Computed values

Zr3Se4Te2 (P-3m1, #164) by rVV10 → formation energy from the elements -1.15 eV/atom
CuPt3 (Pmmm) by HSE06 → DOS within ~0.2 eV of EF 0.783 states/eV per atom, ⟨vF⟩ 5.501 10⁵ m/s
HfGe3O8 (Cmmm, #65) by PBEsol → bulk modulus B 223 GPa
MgAlIn2 (I-4m2), -1.5% biaxial strain in the (001) plane by HSE06 → computed energy gap 0.00 eV
GaAl5N4P2 (P3m1, #156), at 1.5 GPa by r2SCAN → volume 13.2 Å^3/atom
MnCdCl2 (C2/m) by SOGGA → formation energy from the elements -0.57 eV/atom
H2As2ZrO6 (P-3, #147) by HISS → computed energy gap 7.15 eV
ordered ZnTe0.75Se0.25 (Cm, #8) by PBEsol → isotropic aggregate VP 2.826 km/s, isotropic aggregate VS 1.313 km/s, Debye temperature from elastic constants 139.5 K
BaSnHgO2Cl2 (Cm) by MACE-MPA-0 (machine-learned potential) → formation energy from the elements -1.65 eV/atom
Mg2CdZnSe4 (Cm) by r2SCAN+D3(BJ)-ATM → relative permittivity εr (electronic contribution, averaged over directions) 5.186, n∞ (orientational average) 2.277
SrBi2O6 (P-31m, #162), at 3 GPa by PBEsol → lowest zone-center optical phonon frequency (negative if imaginary) 77.37 cm-1, relative permittivity εr (electronic contribution, averaged over directions) 4.481, n∞ (orientational average) 2.117, signed birefringence (nε − nω) -0.313
4H-germanium, biaxial ε∥ = +3.6%, (11-20) plane by PBEsol → strain energy 26.86 meV per atom, avg. in-plane stress (+ = tension) 4.564 GPa
Ba2Sr2In3GaAl4 (I4mm, #107) by PET-OMat-S (machine-learned potential) → bulk modulus B 30 GPa
Ta2CSe2 (R-3m) by LDA → formation energy from the elements -0.88 eV/atom
CdSnF6 (P312) by LDA → formation energy from the elements -2.44 eV/atom
Nb3W2Al (P4/mmm, #123), in the V3W2Al lattice by HSE06 → DOS within ~0.2 eV of EF 0.389 states/eV per atom